First-principles data

Task: estimate the r2SCAN+rVV10 result for CoNi2P2 (space group R-3m).
Answer: ΔE_f -0.41 eV per atom